Simulation summary

Within DFT-r2SCAN, HfGe7O16 (space group Fmmm, orthorhombic) is found to have an energy gain upon hole self-trapping of 0.29 eV and a depth of the hole polaron level of 1.41 eV.
Within r²SCAN+rVV10, Ca2Y2O5(0001) (space group P63mc, hexagonal) is found to have a surface energy σ of 0.5 J/m2.
Pd7Bi8(01-11) (space group P-3m1, trigonal) was studied in r²SCAN+rVV10, where its surface energy σ equals 0.9 J/m2.
GeSi7 (space group R-3m) was studied in DFT-HSE06, where its computed smallest valence-to-conduction band separation at the same k-point equals 1.93 eV, its computed E_gap with SO coupling equals 0.96 eV and its density equals 2.74 g cm⁻³.
BaLu2Te4 (space group Pnma, orthorhombic) was studied in r²SCAN+rVV10, where its density equals 6.98 g cm⁻³, its energy relative to competing phases equals -43 meV atom⁻¹ and its crystal binding energy relative to isolated atoms equals 4.81 eV atom⁻¹.
Hf6Ga3Ge7Te2 (space group I-4m2, tetragonal) was studied in r²SCAN+rVV10, where its bulk elastic modulus equals 107 GPa.
ThHf2S6 (space group P-31m, trigonal) was studied in r²SCAN+D4, where its bulk elastic modulus equals 32 GPa.
Within DFT-r2SCAN, AcSn3 (space group Pm-3m, cubic) is found to have a V/N of 30 Å^3/atom.